[r2SCAN] AlN, H_N defect, charge state -1, 1 unpaired electron, off-center H, resembling a vacancy-interstitial pair: on-site force constant of H along the softest direction = 3.6 eV/Å², H self-force constant in the principal direction of intermediate stiffness = 4.3 eV/Å², on-site force constant of H along the stiffest direction = 8.4 eV/Å²
[transition-state theory on RPBE//r2SCAN+rVV10] W(110) with 3.5 O per nm² on its terrace, etch step *WO + *O → WO2(g) (the W is an adatom, and takes O from the terrace), 1.13 nm² cell (remark: not checked against measurements; the products lie above the transition state): log10(k [s⁻¹]) of the activated step at 25 °C = 2.6, log10(k [s⁻¹]) of the activated step at 250 °C = 7.1, log10(k [s⁻¹]) of the activated step at 600 °C = 9.5
[ωB97M-V//ωB97X-D3(BJ)] gas-phase dissociative ionization e⁻ + PH2Et → PHEt + H⁺ + 2 e⁻ (remark: not checked against measurements): reaction threshold energy from thermochemistry at 0 K = 16.92 eV
[HSE06] O on Se's site beside a vacancy of Se across the layer in free-standing monolayer 2H-WSe2 (remark: the carrier is lower when delocalised; such values missed their lab check): transition level ε(+1/0) measured from the VBM = -0.39 eV, transition level ε(+1/0) measured down from the CBM = 2.47 eV, CTL (+1/0) w.r.t. vacuum = -5.86 eV
[ωB97M-V//r2SCAN+rVV10] SiH2I2 on clean monoclinic ZrO2(-111), molecularly adsorbed at 0.75 per nm² (remark: not checked against measurements; partly dissociated, with a bond stretched by over 18%; at best metastable, as a reacted form is lower in r2SCAN+rVV10): adsorption energy E_ads (negative = exothermic) = -2.12 eV
[r2SCAN+rVV10//rev-vdW-DF2] reaction Al(Me-amd)* → Al* + Me-amd* on Ru(0001), Me-amd: N,N'-dimethylacetamidinate (remark: this method puts whole depositions too far uphill): energy of reaction with all species adsorbed separately = 0.23 eV
[ωB97X-D3(BJ)] gaseous ZnCl2(C2H4)⁺, doublet, in loosely held pieces, cation of: dichloro(ethylene)zinc (remark: DFT may falsely share the charge between the ion's pieces): zero-point energy EZP = 1.496 eV
[RPBE] Mn adatom on Cu(111) (remark: the same calculation in r2SCAN+rVV10 missed its lab check on barriers): lowest hopping diffusion barrier = 0.027 eV
[transition-state theory on optB88-vdW//r2SCAN+rVV10] amorphous Si3N4 with 4.3 NH2 and 4.3 NH per nm², reaction N-H* + WF6 → N-WF5* + HF at a full inhibitor layer of acetic acid (bound by AcOH + NH2* → C2H3O2* + NH3; 4.3 per nm²), 1.16 nm² cell, gas at 10 Pa (remark: not checked against measurements; its edge-sharing tetrahedra may be unusually reactive; one patch of a glass that a learned potential made; the slab has a lower form; with estimated vibrations): Arrhenius activation energy Ea with the adsorbed state as initial state, T = 400 °C = 1.18 eV, decadic logarithm of the rate coefficient in s⁻¹ for reaction out of the adsorbed state at 400 °C = 2.6, base-10 logarithm of the reverse rate coefficient in s⁻¹ at 400 °C = 2.4, activation energy from the local Arrhenius slope for gaseous product desorption at 400 °C = 0.40 eV, 400 °C desorption rate constant of the gaseous product, as log10(k/s⁻¹) = 12.3, decadic logarithm of the reaction probability per incident molecule at 400 °C = -9.8
[ωB97M-V//ωB97X-D3(BJ)] gas-phase dissociation BBr3(PMe3)⁺ → BBr2(PMe3) + Br⁺ (remark: not checked against measurements): energy of dissociation at 0 K = 6.79 eV
[RPBE ΔSCF on r2SCAN+rVV10 geometries] bare C54-TiSi2(001), C atom (bonded to 2 O and C, and to Si of the surface) of intact adsorbed CF3COOH, coverage 0.64 per nm² (remark: its lab check passed, but had no case like this; the thin slab distorts; the surface is metastable, as it has a lower form): carbon 1s electron binding energy below the Fermi level after calibration against a single experimental peak = 287.58 eV
[ωB97X-D3(BJ)] TS for gas-phase activation of H2O by Ru(C6H6) via oxidative addition to form RuH(C6H6)(OH), along the triplet reaction path: magnitude of the imaginary wavenumber = 1201 1/cm, net charge of the first reactant fragment from Hirshfeld population analysis = 0.17 e, α minus β electron population on the first reactant's atoms = 1.73
[harmonic transition-state theory on rev-vdW-DF2] reaction Ta((CH3)3CN)(N(CH3)2)3* → Ta((CH3)3CN)(N(CH3)2)2* + N(CH3)2* on Al-terminated Al3Ta(110) (remark: this method missed its lab check on barriers): log10 kf(200 °C) in s⁻¹ = 7.3, log10 kf(300 °C) in s⁻¹ = 8.5, log10 kf(400 °C) in s⁻¹ = 9.3, base-10 logarithm of the per-site reverse rate constant in s⁻¹ at 300 °C and unit coverages = 0.9, log10 of the reactive uptake coefficient per gas-surface collision at T = 300 °C = 0.0
[r2SCAN+rVV10//rev-vdW-DF2] *AlH3F → *AlH3 + *F on Al3Ti(110) (Al-terminated) (remark: this method puts whole depositions too far uphill): energy of reaction with all species adsorbed separately = 0.28 eV
[ωB97X-D3(BJ)] gaseous HfI3⁻, singlet, anion of: hafnium triiodide (remark: a ground state's spin is unsure): vibrational wavenumber in the harmonic approximation (mode 1 out of 6, lowest first) = 20 1/cm, vibrational wavenumber in the harmonic approximation (mode 2 out of 6, lowest first) = 29 1/cm, vibrational wavenumber in the harmonic approximation (mode 3 out of 6, lowest first) = 42 1/cm, vibrational wavenumber in the harmonic approximation (mode 4 out of 6, lowest first) = 139 1/cm, vibrational wavenumber in the harmonic approximation (mode 5 out of 6, lowest first) = 171 1/cm, vibrational wavenumber in the harmonic approximation (mode 6 out of 6, lowest first) = 194 1/cm
[r2SCAN] NbSi2 (P6222), V_NbV_Si (remark: not checked against measurements): E_bind for Si vacancy and Nb vacancy (energy cost of separating the pair) = 0.22 eV
[CCSD(T)//ωB97X-D3(BJ)] gas-phase dissociation SiCl(NMe2) → Si(NMe2) + Cl (remark: not checked against measurements): bond dissociation energy at 0 K = 4.47 eV
[harmonic transition-state theory on RPBE//rev-vdW-DF2] elementary step CH3NH* → CH3* + NH* on Si-terminated PtSi(011) (b < a < c setting) (remark: the surface itself rearranges): base-10 logarithm of the per-site reverse rate constant in s⁻¹ at 300 °C and unit coverages = -12.0
[HSE06] alpha-Al2O3 (R-3c), Mg_Al-V_Al, charge -1, spin 1/2, about C1 symmetry, nucleus: Al with 6 O at 1.76 to 2.08 Å, 1.92 Å from the atom with the most spin (remark: the ground state is unsure; the isotropic part lacks core polarization): isotropic ²⁷Al HFCC = -15.8 MHz, ²⁷Al anisotropic hyperfine constant b (A∥ = a + 2b) = 1.33 MHz
[PBE0-D3(BJ)//ωB97X-D3(BJ)] dissociative electron ionisation of an isolated SOF3 molecule into SOF2⁺, atomic fluorine and 2 outgoing electrons (remark: not checked against measurements): reaction threshold energy from thermochemistry at 0 K = 13.10 eV
[r2SCAN on HSE06 geometries] ZnO, Si_Zn-V_Zn, charge +2, spin 1, about Cs symmetry, nucleus: O with 4 Zn at 1.95 to 1.99 Å, 3.02 Å from the atom with the most spin, mean of 2 alike: quadrupolar coupling constant χ of oxygen-17 = -0.78 MHz, net unpaired spin inside the atomic Voronoi polyhedron = 0.050 electrons
[transition-state theory on r2SCAN+rVV10] TiN(111) terminated by a full O overlayer where the next N plane would sit, with one H per three O, bis(ethylcyclopentadienyl)ruthenium adsorbed, A = 0.93 nm², P = 10 Pa (remark: not checked against measurements; crowded by its periodic images): log10 of the equilibrium site occupancy (fraction of sites) by the intact molecule at 250 °C, neglecting reactions = -2.1
[ωB97X-D3(BJ)] gaseous Ni(EtCp)⁺, triplet, cation of: (ethylcyclopentadienyl)nickel (remark: a ground state's spin is unsure): zero-point energy EZP = 3.857 eV
[HSE06 on r2SCAN geometries] amorphous In-Ga oxide (In:Ga = 1:1), Ga atom (bonded to 4 O; 3.45 Å from the defect) at interstitial H (charge +1; as a hydroxyl; nearest metals In at 2.6 Å, In at 2.7 Å, Ga at 2.8 Å, In at 2.8 Å and Ga at 2.9 Å) (remark: such values missed their lab check; a learned potential made the glass): ⁷¹Ga quadrupole coupling constant (C_Q) = -7.1 MHz
[DD-PBE0 on r2SCAN+rVV10 geometries] Ruddlesden-Popper-type Sr2TiO4 in which Sr is partly replaced by La and Na (1 and 1, respectively, per 4 formula units), most stable configuration found, cell and ions fully relaxed, Cm symmetry (remark: not checked against measurements): calculated electronic band gap = 3.86 eV
[ωB97M-V//PBE0-D3(BJ)] gas-phase reaction Ti(OMe)4 + SiH4 → TiH(OMe)3 + SiH3(OMe) (remark: not checked against measurements; the saddle lies below the separated products; a lower saddle may have been missed): single-step enthalpy barrier at 298 K from separated reactants = 48.6 kJ mol⁻¹, GTS − ΣG(separated reactants) at 298 K and 1 bar, one step = 98 kJ mol⁻¹, GTS − ΣG(separated reactants) at 500 K and 1 bar, one step = 131 kJ mol⁻¹, GTS − ΣG(separated reactants) at 700 K and 1 bar, one step = 163 kJ mol⁻¹
[rev-vdW-DF2] single Ru-for-W substitution 1.2 Å under the terminating Si plane of tetragonal WSi2(112): Ru height above the topmost atoms of the clean surface = -1.36 Å, off-site displacement of Ru = 0.16 Å, Ru–Si nearest-neighbour distance = 2.46 Å, Bader net atomic charge Q(Ru) = -0.76 e, Δr_max (host atoms) = 0.12 Å
[HISS] vacant N site near the interface of SiO2 on Si3N4, 3.6 Å into the amorphous Si3N4 from interface 2, site bonded to 3 Si, EF at the VBM of amorphous Si3N4, vs. N2 molecules (remark: one site in one model; not checked against measurements): ΔHf (q = 0) = 4.40 eV, ΔHf (q = -1) = 7.99 eV, ΔHf (q = -2) = 12.39 eV
[transition-state theory on r2SCAN+rVV10] OH-terminated amorphous SiO2 (4.1 OH nm⁻²), reaction O-H* + HfCp2Me2 → O-Hf(C5H5)2Me* + CH4 (HfCp2Me2 = bis(cyclopentadienyl)dimethylhafnium) at a full inhibitor layer of (dimethylamino)trimethylsilane (bound by SiMe3(NMe2) + H* → SiC3H9* + C2H7N; 2.8 per nm²), less one molecule per cell,, A = 1.45 nm², P = 10 Pa (remark: not checked against measurements; one patch of a glass that a learned potential made; the slab has a lower form; with estimated vibrations): log10(net TOF / s⁻¹) at 150 °C, without competing reactions = -5.6, log10(net TOF / s⁻¹) at 250 °C, without competing reactions = -5.0, log10(net TOF / s⁻¹) at 350 °C, without competing reactions = -4.5
[HSE06 + Boltzmann transport with a constant mean free path] PdZrSb (Pnma), r2SCAN-optimized geometry with lattice parameters b < a < c (remark: the same calculation in r2SCAN missed its lab check): 295 K Hall concentration (unsigned, from the mean Hall coefficient) = 0.666 ×10²² cm⁻³, carrier Hall mobility normalised to a mean free path of 1 nm at 295 K = 3.32 cm²/(V s)
[r2SCAN-D4//ωB97X-D3(BJ)] gaseous IrO(OH)2⁻, singlet, anion of: dihydroxooxoiridium (remark: a ground state's spin is unsure): S–T gap E_triplet − E_singlet (without ZPVE) = -0.01 eV
[r2SCAN+rVV10] a shorted capacitor of polar (Pca21) Hf0.5Zr0.5O2 (001) between Ti-ended TiN(111) electrodes, 8 cation planes thick, ordered alloy, rock-salt TiN strained to fit the film, abrupt single-domain model, polarization counted from cubic fluorite, with Ti in place of all the outermost cations at its top interface, polarized toward the top interface (remark: not checked against measurements; the film became distorted at an interface): out-of-plane zero-field polarization of the structure at the film center, relative to cubic fluorite = 51.9 μC/cm2, through-thickness strain in the middle of the film relative to bulk strained to the same in-plane lattice = 0.0 %, bulk value of the average out-of-plane cation–anion polar shift = 0.29 Å